Calculated properties

With DFT-r2SCAN, we obtain for a Cl dopant on a C site (ClC) in CHf$_2$Mg (R3m, rhombohedral) (1-in-7 replacement) a substitution energy of 1.76 eV.

With r2SCAN-L, we obtain for a Cd dopant on a Sb site (CdSb) in antimony tritelluride (Fdd2, orthorhombic) (1-in-12 replacement) (remark: doubtful: it includes the strain energy of another functional's geometry) a substitution energy of -0.57 eV.

Calculations on Sn substituting for Zr in ZrS3 (P21/m) (1 in 8) with PET-OMat-S (machine-learned potential) (remark: doubtful: it includes the strain energy of another functional's geometry) yield a substitution energy of 4.75 eV.

Calculations on an Au dopant on a Ru site (AuRu) in BGa$_2$Ru$_2$Y (P4/mmm, tetragonal) (1-in-8 replacement) with r2SCAN+rVV10 yield a substitution energy of 1.86 eV.

With DFT (LDA), we obtain for an I dopant on a Te site (ITe) (site 3 of 5) in a sheet of Ga$_4$In$_2$SeTe$_5$ (1-in-15 replacement) (remark: doubtful: it includes the strain energy of another functional's geometry) a substitution energy of 0.20 eV.

Calculations on a Li dopant on a Hg site (LiHg) (site 3 of 3) in Cd$_2$Hg$_3$Te$_7$Zn$_2$ (P1, triclinic) (1-in-6 replacement) with PET-OMAD-S+D3(BJ) (machine-learned potential) yield a substitution energy of -1.05 eV.

With MACE-MPA-0 (machine-learned potential), we obtain for a Ge dopant on an O site (GeO) (site 3 of 5) in B-type yttrium(III) oxide (1-in-27 replacement) a substitution energy of 8.88 eV.

With r2SCAN+D4, we obtain for an In dopant on a Hg site (InHg) in cuprous mercuric iodide (P$\bar{4}$2m, tetragonal) (1-in-4 replacement) a substitution energy of -0.01 eV.